rhombohedral Ti2V2C3 (space group R3m), +2% biaxial strain in the (0001) plane, other dimensions held by WC → computed band gap 0.0 eV